At the DFT (PBEsol) level, Cs$_{2}$UO$_{2}$Cl$_{4}$ (No. 12) (+2.25% biaxial strain in (001), no Poisson relaxation) (remark: doubtful) shows a m$_{h}$* (harmonic average over directions) of 7.596 mₑ. At the rVV10 level, C$_{6}$F$_{4}$Br$_{2}$ (No. 14) shows a m$_{h}$* (harmonic average over directions) of 2.025 mₑ. According to DFT (r2SCAN), BaAl$_{2}$ZrO$_{6}$ (No. 155) (P = 3 GPa) has a m$_{h}$* (harmonic average over directions) of 1.030 mₑ. According to mBJ, perovskite TlMnF$_{3}$ (+1% [001] uniaxial strain) (remark: doubtful) has a m$_{h}$* (harmonic average over directions) of 5.034 mₑ. At the r²SCAN+SOC level, Y4Ag4Se3STe4 (Pm) shows a m$_{h}$* (harmonic average over directions) of 0.441 mₑ. At the DFT (r2SCAN) level, SrSnO$_{3}$ (No. 74) (+3.6% [010] uniaxial strain) (remark: doubtful) shows a m$_{h}$* (harmonic average over directions) of 1.670 mₑ. At the DFT (PBEsol) level, Ba$_{2}$WO$_{5}$ (No. 62) ([001], [100] shear strain component = +2.25%) (remark: doubtful) shows a m$_{h}$* (harmonic average over directions) of 4.666 mₑ. At the rev-vdW-DF2 level, SnBr$_{2}$ (No. 62) (+3% strain along [001], no Poisson relaxation) (remark: doubtful) shows a m$_{h}$* (harmonic average over directions) of 2.161 mₑ. At the MN15-L level, AgNbWO$_{6}$ (No. 113) (remark: doubtful) shows a m$_{h}$* (harmonic average over directions) of 3.965 mₑ. According to hybrid DFT (HSE06), Rb$_{2}$NiBrCl$_{2}$I (No. 38) (using the Rb$_{2}$PdBrCl$_{2}$I cell parameters) (remark: doubtful) has a m$_{h}$* (harmonic average over directions) of 1.867 mₑ. According to TASK, TaI$_{3}$Br (No. 12) (remark: doubtful) has a m$_{h}$* (harmonic average over directions) of 0.819 mₑ. According to DFT (r2SCAN), 1:2 ordered perovskite Ba$_{3}$NiNb$_{2}$O$_{9}$ (-2.25% strain along [11$\bar{2}$0], no Poisson relaxation) (remark: doubtful) has a m$_{h}$* (harmonic average over directions) of 3.301 mₑ.